Calculated properties

formula; space group; theory; result
kyanite-type Al₂GeO₅; P1̄, no. 2; r2SCAN; "hole mass (at 10° from the normal to the ac plane) 1.6 m_e; hole mass (at 21° from c) 3.8 m_e; hole mass (at 19° from a) 7.4 m_e"
monoclinic calcium gallogermanate (Ca₃Ga₂Ge₄O₁₄); C2, no. 5; r2SCAN; "hole mass (at 24° from c) 6.6 m_e; hole mass (at 6° from [101]) 9.5 m_e; hole mass (along b) 16 m_e"
TlNiSbS3; P21/m; r2SCAN+rVV10; "hole mass (along b) 0.65 m_e; hole mass (at 7° from [101]) 3.1 m_e; hole mass (at 6° from [10−1]) 21 m_e"
triclinic SbPS; P1, no. 1; r2SCAN+rVV10; "hole mass (at 25° from [1−11]) 0.32 m_e; hole mass (at 11° from [10−1]) 0.50 m_e; hole mass (at 13° from the normal to the ac plane) 0.80 m_e"
HgCdSeS; R3m; r2SCAN+rVV10; "hole mass (in the ab plane) 0.45 m_e; hole mass (along c) 2.2 m_e"
Sc4In2O9; P-3c1; r2SCAN; "hole mass (in the ab plane) 3.3 m_e; hole mass (along c) 7.0 m_e"
C7H3KN2O6; C2/c; r2SCAN+rVV10; hole mass (along c) 15 m_e
monoclinic LaK₂P₂S₇; P2₁/c, no. 14; r2SCAN+rVV10; "hole mass (along b) 1.0 m_e; hole mass (at 16° from [101]) 2.5 m_e; hole mass (at 24° from a) 19 m_e"